DFT results

compound & symmetry & system & functional & remark & result \\
\hline
CsPo & Pbam & - & DFT (PBEsol) & - & hole effective mass (harmonic mean over directions) 0.445 m_e; G$_{H}$ 8.27 GPa; polycrystalline Young's modulus (Hill) 20.63 GPa; VRH Poisson's ratio 0.247; v$_{L}$ (polycrystal) 1.969 km s⁻¹ \\
tetragonal copper cadmium germanium selenide & - & (100) plane strained biaxially by -1.5% & PET-OMat-S+D3(BJ) (machine-learned potential) & - & volume 23 Å³ per atom \\
Cs2SnF6 & Fm-3m & - & r2SCAN meta-GGA & - & static dielectric constant κ 6 \\
TiFePtZn & F-43m & - & HSEsol & doubtful & calculated band-gap energy 0.6 eV \\
BaO$_{3}$P & Fm$\bar{3}$m & - & MACE-MPA-0 (machine-learned potential) & - & volume 13 Å³ per atom \\
ordered ScTeCl$_{0.5}$Br$_{0.5}$ & Cm & - & HSE06+D3 & - & density 3.650 g/cc; avg. NN distance r$_{NN}$ 2.615 Å; length of lattice vector a 13.94 Å; cell parameter along the b axis 4.493 Å; cell parameter along the c axis 6.789 Å; ∠(a, c) of the conventional cell 99.83 deg \\
BSe (boron monoselenide) & R$\bar{3}$m & external pressure of 2 GPa & rev-vdW-DF2 & - & calculated minimum direct energy gap 2.836 eV \\
FeNa$_{2}$S$_{4}$Sn & Fmm2 & using the Ag$_{2}$FeSnS$_{4}$ cell parameters & DFT (PBEsol) & doubtful: the gap is so narrow that the bands may be inverted & electron effective mass 2.86 m_e \\
C$_{2}$Si$_{2}$U$_{3}$ & I4/mmm & - & DFT (PBEsol) & - & E$_{f}$ -0.2 eV atom⁻¹ \\
Al$_{5}$IrTa$_{2}$ & C2/m & +1.2% [010] uniaxial strain & r²SCAN+SOC & - & calculated band-gap energy 0.0 eV \\
C10H10Br2N2 & P-1 & at 2 GPa & DFT-LDA & - & electron effective mass 2.00 m_e \\
BaO$_{12}$Sc$_{2}$Te$_{4}$ & P$\bar{1}$ & -1.2% [100] uniaxial strain & r2SCAN meta-GGA & - & volume 17 Å³ per atom \\
CdI$_{3}$ & C2 & (100) plane strained biaxially by +2.4% & DFT (PBEsol) & - & volume 45 Å³ per atom \\
ordered MoTe$_{1.75}$Se$_{0.25}$ & Cm & (100) plane strained biaxially by -3.6% & rev-vdW-DF2 & doubtful & electron effective mass 0.41 m_e \\
HoMn$_{2}$ & Fd$\bar{3}$m & - & DFT (PBEsol) & - & volume 14 Å³ per atom \\
AuCu3-type Pd$_{3}$Y & - & - & PET-OMAD-S (machine-learned potential) & - & G$_{H}$ 57.31 GPa; polycrystalline Young's modulus (Hill) 150.8 GPa; elastic stiffness c11 193.0 GPa; elastic stiffness c12 108.5 GPa; elastic stiffness c44 70.30 GPa; VRH Poisson's ratio 0.316 \\
F$_{6}$NNaRb$_{2}$ & Fm$\bar{3}$m & using the Cs$_{2}$NaNF$_{6}$ cell parameters & AK13 & - & calculated band-gap energy 3.4 eV \\
AlYZn & P6$_{3}$/mmc & (0001) plane strained biaxially by -3.6% & r2SCAN meta-GGA & - & volume 20 Å³ per atom \\
C6H6Al2F2O4 & P-1 & - & HSE06+BSE & - & electron–hole binding energy of the lowest direct excitonic state 1.651 eV; lowest bright exciton energy 2.955 eV; refractive index at 589 nm including excitonic effects 1.783 \\
CuSn$_{2}$V & P4/mmm & - & PBEsol+SOC & not the ground state; doubtful & average DOS within approximately ±0.2 eV of the Fermi level 0.883 states/eV per atom \\
La2AgAs2O & C2/m & -0.8% uniaxial strain along [001] & r2SCAN meta-GGA & - & volume 22 Å³ per atom \\
MoPd4 & I4/m & - & r2SCAN meta-GGA & - & average DOS within approximately ±0.2 eV of the Fermi level 0.797 states/eV per atom \\
SbV$_{3}$ & Cmcm & - & PET-OMAD-S (machine-learned potential) & - & E$_{f}$ -0.1 eV atom⁻¹ \\
Hf$_{2}$Mn$_{3}$Mo & R$\bar{3}$m & - & DFT (PBEsol) & - & average DOS within approximately ±0.2 eV of the Fermi level 0.894 states/eV per atom; spin polarization near the Fermi level 32.53 %; G$_{H}$ 68.86 GPa; polycrystalline Young's modulus (Hill) 185.2 GPa; elastic stiffness c11 287.9 GPa; elastic stiffness c12 135.7 GPa \\